First-principles data

Task: estimate the LAK on r2SCAN geometries result for an O atom (bonded to 1 Ga and 2 Zn; 3.45 Å from the defect) at an O vacancy holding one H (charge -1; as H on metal; the missing O was bonded to 1 Ga and 2 Zn; nearest metals Zn at 1.5 Å, Ga at 1.6 Å, Zn at 1.9 Å, Ga at 3.2 Å and Zn at 3.2 Å) in amorphous Ga-Zn oxide (Ga:Zn = 1:2) (remark: such values missed their lab check; a learned potential made the glass; metals trap two of the electrons, and in HSE06 such forms are almost never as stable as charge +1; the sign means little, as η is near 1).
Answer: quadrupole coupling C_Q of ¹⁷O 4.44 MHz

Q: What does LAK on r2SCAN geometries give for an O atom (bonded to 4 In at 2.12 to 2.26 Å) in amorphous In-Ga-Zn oxide (In:Ga:Zn = 4:1:1) (defect-free, quenched sample 5) (remark: such values missed their lab check; a learned potential made the glass)?
A: The quadrupole coupling C_Q of ¹⁷O is 2.23 MHz.

Q: What does DFT (r2SCAN) give for an O atom (bonded to 2 In and 1 Zn; to 3 In and 1 Zn without the defect; 2.62 Å from the defect) at interstitial H (charge -1; as a hydroxyl; nearest metals In at 2.4 Å, In at 2.6 Å, Zn at 2.7 Å, Zn at 2.7 Å and In at 2.8 Å) in amorphous In-Zn oxide (In:Zn = 2:1) (remark: such values missed their lab check; a learned potential made the glass; it may ionize in a larger cell; metals trap two of the electrons, and in HSE06 such forms are almost never as stable as charge +1)?
A: The quadrupole coupling C_Q of ¹⁷O is 4.40 MHz and the field-gradient asymmetry η is 0.57.

Task: estimate the LAK on r2SCAN geometries result for an O atom (bonded to 4 In at 2.07 to 2.31 Å) in amorphous In-Zn oxide (In:Zn = 5:1) (defect-free, quenched sample 6) (remark: such values missed their lab check; a learned potential made the glass).
Answer: quadrupole coupling C_Q of ¹⁷O -1.98 MHz

Q: What does LAK on r2SCAN geometries give for an O atom (bonded to 3 Ga; 1.89 Å from the defect) at interstitial H (charge -1; as a hydroxyl; nearest metals Ga at 2.2 Å, Zn at 2.5 Å, Ga at 2.5 Å, Ga at 2.7 Å and Ga at 3.1 Å) in a-GaZnO (Ga:Zn = 5:1) (remark: such values missed their lab check; a learned potential made the glass; metals trap two of the electrons; includes a lasting rearrangement of the glass)?
A: The quadrupole coupling C_Q of ¹⁷O is 4.10 MHz.

Task: estimate the r2SCAN with semicore states result for an O atom (bonded to 3 In and 1 Zn at 2.02 to 2.37 Å) in a-InZnO (In:Zn = 1:1) (defect-free, quenched sample 6) (remark: such values missed their lab check; a learned potential made the glass).
Answer: quadrupole coupling C_Q of ¹⁷O 3.19 MHz

Task: estimate the LAK on r2SCAN geometries result for an O atom (bonded to 3 In and 1 Ga; 3.82 Å from the defect) at interstitial H (charge -1; as H on metal; nearest metals In at 1.8 Å, Ga at 1.9 Å, Zn at 2.5 Å, Zn at 3.2 Å and In at 3.3 Å) in amorphous InGaZnO_x (In/Ga/Zn molar ratio 2/1/3) (remark: such values missed their lab check; a learned potential made the glass; usually not the lowest form at this charge; includes a lasting rearrangement of the glass).
Answer: quadrupole coupling C_Q of ¹⁷O 2.55 MHz

Q: What does DFT (r2SCAN) give for an O atom (bonded to 4 In; 3.34 Å from the defect) at an O vacancy holding one H (charge -1; as H on metal; the missing O was bonded to 1 In, 1 Ga and 1 Zn; nearest metals Zn at 1.5 Å, Ga at 1.8 Å, In at 2.0 Å, Ga at 2.7 Å and Zn at 3.5 Å) in amorphous In-Ga-Zn oxide (In:Ga:Zn = 2:1:1) (remark: such values missed their lab check; a learned potential made the glass; the structure isn't a minimum in HSE06; it may ionize in a larger cell; metals trap two of the electrons, and in HSE06 such forms are almost never as stable as charge +1)?
A: The quadrupole coupling C_Q of ¹⁷O is -1.06 MHz and the field-gradient asymmetry η is 0.29.

Task: estimate the LAK on r2SCAN geometries result for an O atom (bonded to 2 Ga and 1 Zn; to 2 Ga and 2 Zn without the defect; 3.48 Å from the defect) at an O vacancy holding one H (charge -1; as H on metal; the missing O was bonded to 2 Ga and 1 Zn; nearest metals Ga at 1.8 Å, Ga at 1.8 Å, Zn at 2.4 Å, Zn at 3.0 Å and Zn at 3.3 Å) in a-GaZnO (Ga:Zn = 1:1) (remark: such values missed their lab check; a learned potential made the glass; metals trap two of the electrons).
Answer: quadrupole coupling C_Q of ¹⁷O 4.83 MHz

Q: What does HSE06 on r2SCAN geometries give for an O atom (bonded to 3 Ga; 2.91 Å from the defect) (the lower in coupling of 2 such) at interstitial H (charge -1; as H on metal; nearest metals Ga at 1.5 Å, Ga at 2.5 Å, Ga at 2.8 Å, Ga at 3.2 Å and Ga at 3.4 Å) in Ga₂O₃ (amorphous) (remark: such values missed their lab check; a learned potential made the glass; usually not the lowest form at this charge)?
A: The quadrupole coupling C_Q of ¹⁷O is 5.39 MHz.

Q: What does LAK on r2SCAN geometries give for an O atom (neighbours Ga at 1.86 Å (which has 5 O), In at 2.19 Å (6 O), In at 2.23 Å (4 O), In at 2.24 Å (6 O); 3.26 Å from the defect) at an O vacancy holding one H (charge -1; as H on metal; the missing O was bonded to 4 In; nearest metals In at 2.0 Å, In at 2.3 Å, In at 2.3 Å, In at 2.3 Å and In at 3.6 Å) in a-InGaO (In:Ga = 3:1) (remark: such values missed their lab check; a learned potential made the glass; it may ionize in a larger cell; metals trap two of the electrons, and in HSE06 such forms are almost never as stable as charge +1; the sign means little, as η is near 1)?
A: The quadrupole coupling C_Q of ¹⁷O is 2.52 MHz and the field-gradient asymmetry η is 0.98.

Task: estimate the HSE06 on r2SCAN geometries result for an O atom (bonded to 2 In and 1 Ga; to 2 In and 2 Ga without the defect; 3.37 Å from the defect) at an O vacancy (charge +2; the missing O was bonded to 3 Ga; nearest metals Ga at 1.9 Å, Ga at 2.1 Å, Ga at 2.4 Å, Ga at 3.1 Å and In at 3.3 Å) in a-InGaO (In:Ga = 1:2) (remark: such values missed their lab check; a learned potential made the glass).
Answer: quadrupole coupling C_Q of ¹⁷O 4.54 MHz

Q: What does LAK on r2SCAN geometries give for an O atom (bonded to 3 In and 1 Ga; 3.69 Å from the defect) at an O vacancy (charge +2; the missing O was bonded to 1 In, 2 Ga and 1 Zn; nearest metals In at 2.4 Å, Ga at 2.5 Å, Zn at 2.7 Å, Ga at 2.8 Å and Zn at 3.2 Å) in amorphous InGaZnO_x (In/Ga/Zn molar ratio 1/4/1) (remark: such values missed their lab check; a learned potential made the glass; includes a lasting rearrangement of the glass)?
A: The quadrupole coupling C_Q of ¹⁷O is 2.71 MHz.

Task: estimate the DFT (r2SCAN) result for an O atom (bonded to 2 In and 1 Ga; 3.64 Å from the defect) at interstitial H (charge +1; as a hydroxyl; nearest metals Ga at 2.3 Å, In at 2.4 Å, Ga at 2.6 Å, In at 3.0 Å and In at 3.4 Å) in a-InGaO (In:Ga = 2:1) (remark: such values missed their lab check; a learned potential made the glass).
Answer: quadrupole coupling C_Q of ¹⁷O 5.30 MHz and field-gradient asymmetry η 0.20

Task: estimate the HSE06 on r2SCAN geometries result for an O atom (bonded to 3 In; 2.69 Å from the defect) at interstitial H (charge +1; as a hydroxyl; nearest metals In at 2.4 Å, In at 2.6 Å, In at 2.7 Å, In at 2.8 Å and In at 3.1 Å) in amorphous InGaZnO_x (In/Ga/Zn molar ratio 10/1/1) (remark: such values missed their lab check; a learned potential made the glass).
Answer: quadrupole coupling C_Q of ¹⁷O 4.66 MHz

Q: What does HSE06 on r2SCAN geometries give for an O atom (bonded to 2 In, 1 Ga and 1 Zn; 3.22 Å from the defect) at an O vacancy holding two H (charge 0; as two H on metals; the missing O was bonded to 3 In and 1 Zn; nearest metals In at 2.0 Å, Zn at 2.1 Å, In at 2.2 Å, In at 2.3 Å and Zn at 3.6 Å) in amorphous In-Ga-Zn oxide (In:Ga:Zn = 2:1:2) (remark: such values missed their lab check; a learned potential made the glass)?
A: The quadrupole coupling C_Q of ¹⁷O is 3.79 MHz.

Q: What does LAK on r2SCAN geometries give for an O atom (bonded to 2 Ga and 1 Zn; 3.18 Å from the defect) at interstitial H (charge -1; as H on metal; nearest metals Zn at 1.6 Å, Zn at 1.8 Å, Zn at 3.1 Å, Zn at 3.2 Å and Ga at 3.3 Å) in a-GaZnO (Ga:Zn = 1:5) (remark: such values missed their lab check; a learned potential made the glass; usually not the lowest form at this charge; the sign means little, as η is near 1)?
A: The quadrupole coupling C_Q of ¹⁷O is -4.28 MHz.

Q: What does r2SCAN with semicore states give for an O atom (bonded to 3 In and 1 Zn at 1.96 to 2.25 Å) in amorphous InGaZnO_x (In/Ga/Zn molar ratio 5/1/6) (defect-free, quenched sample 6) (remark: such values missed their lab check; a learned potential made the glass)?
A: The quadrupole coupling C_Q of ¹⁷O is -1.98 MHz.

Q: What does r2SCAN with semicore states give for an O atom (bonded to 1 In and 2 Ga at 1.83 to 2.11 Å) in amorphous InGaZnO_x (In/Ga/Zn molar ratio 3/1/1) (defect-free, quenched sample 5) (remark: such values missed their lab check; a learned potential made the glass)?
A: The quadrupole coupling C_Q of ¹⁷O is 4.77 MHz.

Task: estimate the HSE06 on r2SCAN geometries result for an O atom (bonded to 1 In and 3 Zn; 2.67 Å from the defect) at interstitial H (charge -1; as H on metal; nearest metals Zn at 1.6 Å, Zn at 1.8 Å, Zn at 2.2 Å, Zn at 3.3 Å and Zn at 3.3 Å) in a-InZnO (In:Zn = 1:5) (remark: such values missed their lab check; a learned potential made the glass; usually not the lowest form at this charge; includes a lasting rearrangement of the glass).
Answer: quadrupole coupling C_Q of ¹⁷O -3.10 MHz

Task: estimate the HSE06 on r2SCAN geometries result for an O atom (bonded to 4 Zn; 3.94 Å from the defect) at an O vacancy (charge +2; the missing O was bonded to 1 Ga and 3 Zn; nearest metals Zn at 2.2 Å, Ga at 2.3 Å, Zn at 2.5 Å, Zn at 2.6 Å and Ga at 3.1 Å) in amorphous InGaZnO_x (In/Ga/Zn molar ratio 1/3/6) (remark: such values missed their lab check; a learned potential made the glass; includes a lasting rearrangement of the glass; the sign means little, as η is near 1).
Answer: quadrupole coupling C_Q of ¹⁷O 1.74 MHz

Q: What does DFT (r2SCAN) give for an O atom (bonded to 3 Ga; 3.16 Å from the defect) at an O vacancy (charge +2; the missing O was bonded to 1 In and 2 Ga; nearest metals In at 2.0 Å, Ga at 2.3 Å, Ga at 2.5 Å, Ga at 3.5 Å and Ga at 3.7 Å) in amorphous InGaZnO_x (In/Ga/Zn molar ratio 2/3/1) (remark: such values missed their lab check; a learned potential made the glass; includes a lasting rearrangement of the glass)?
A: The quadrupole coupling C_Q of ¹⁷O is 5.30 MHz and the field-gradient asymmetry η is 0.37.

Task: estimate the HSE06 on r2SCAN geometries result for an O atom (bonded to 1 In and 2 Ga; 3.24 Å from the defect) at interstitial H (charge +1; as a hydroxyl; nearest metals Ga at 2.6 Å, In at 2.7 Å, In at 2.7 Å, Ga at 3.0 Å and Zn at 3.4 Å) in amorphous InGaZnO4 (remark: such values missed their lab check; a learned potential made the glass; includes a lasting rearrangement of the glass).
Answer: quadrupole coupling C_Q of ¹⁷O 6.05 MHz

Task: estimate the LAK on r2SCAN geometries result for an O atom (bonded to 4 Zn; 3.08 Å from the defect) at interstitial H (charge -1; as H on metal; nearest metals Zn at 1.6 Å, Ga at 2.2 Å, Ga at 2.6 Å, Ga at 3.0 Å and Zn at 3.1 Å) in amorphous InGaZnO_x (In/Ga/Zn molar ratio 1/1/4) (remark: such values missed their lab check; a learned potential made the glass; usually not the lowest form at this charge; includes a lasting rearrangement of the glass).
Answer: quadrupole coupling C_Q of ¹⁷O -2.29 MHz

Task: estimate the r2SCAN with semicore states result for an O atom (bonded to 3 Ga at 1.90 to 1.92 Å) in a-GaZnO (Ga:Zn = 2:1) (defect-free, quenched sample 7) (remark: such values missed their lab check; a learned potential made the glass).
Answer: quadrupole coupling C_Q of ¹⁷O 6.33 MHz

Q: What does HSE06 on r2SCAN geometries give for an O atom (bonded to 2 In and 1 Ga; 3.23 Å from the defect) at interstitial H (charge +1; as a hydroxyl; nearest metals In at 2.5 Å, Zn at 2.5 Å, Zn at 2.8 Å, In at 2.9 Å and In at 3.0 Å) in amorphous InGaZnO_x (In/Ga/Zn molar ratio 3/2/1) (remark: such values missed their lab check; a learned potential made the glass)?
A: The quadrupole coupling C_Q of ¹⁷O is 4.87 MHz.

Task: estimate the DFT (r2SCAN) result for an O atom (bonded to 1 In and 3 Zn; 3.82 Å from the defect) at interstitial H (charge -1; as a hydroxyl; nearest metals Zn at 2.4 Å, Zn at 2.4 Å, Zn at 2.7 Å, Zn at 2.8 Å and Zn at 2.9 Å) in a-InZnO (In:Zn = 1:3) (remark: such values missed their lab check; a learned potential made the glass; it may ionize in a larger cell; metals trap two of the electrons, and in HSE06 such forms are almost never as stable as charge +1; includes a lasting rearrangement of the glass).
Answer: quadrupole coupling C_Q of ¹⁷O 2.61 MHz and field-gradient asymmetry η 0.49

Q: What does LAK on r2SCAN geometries give for an O atom (bonded to 2 In, 1 Ga and 1 Zn at 1.96 to 2.18 Å) in amorphous InGaZnO_x (In/Ga/Zn molar ratio 1/1/2) (defect-free, quenched sample 7) (remark: such values missed their lab check; a learned potential made the glass)?
A: The quadrupole coupling C_Q of ¹⁷O is 3.10 MHz.

Task: estimate the HSE06 on r2SCAN geometries result for an O atom (bonded to 1 In and 2 Ga; 2.35 Å from the defect) at an O vacancy (charge +2; the missing O was bonded to 1 In and 2 Ga; nearest metals Ga at 2.4 Å, In at 2.5 Å, Ga at 2.5 Å, Zn at 2.9 Å and Zn at 3.3 Å) in amorphous InGaZnO_x (In/Ga/Zn molar ratio 1/3/2) (remark: such values missed their lab check; a learned potential made the glass).
Answer: quadrupole coupling C_Q of ¹⁷O 5.83 MHz

Q: What does HSE06 on r2SCAN geometries give for an O atom (bonded to 1 In and 2 Ga; 2.85 Å from the defect) at interstitial H (charge -1; as a hydroxyl; nearest metals Ga at 2.5 Å, Ga at 2.6 Å, Ga at 2.8 Å, Ga at 3.0 Å and Ga at 3.2 Å) in a-InGaO (In:Ga = 1:5) (remark: such values missed their lab check; a learned potential made the glass; metals trap two of the electrons, and in HSE06 such forms are almost never as stable as charge +1; includes a lasting rearrangement of the glass)?
A: The quadrupole coupling C_Q of ¹⁷O is 5.30 MHz.

Task: estimate the LAK on r2SCAN geometries result for an O atom (bonded to 2 In and 2 Zn; 2.61 Å from the defect) at interstitial H (charge -1; as H on metal; nearest metals Zn at 1.6 Å, In at 2.2 Å, Zn at 2.4 Å, In at 3.1 Å and Zn at 3.1 Å) in a-InZnO (In:Zn = 1:2) (remark: such values missed their lab check; a learned potential made the glass; usually not the lowest form at this charge).
Answer: quadrupole coupling C_Q of ¹⁷O -2.91 MHz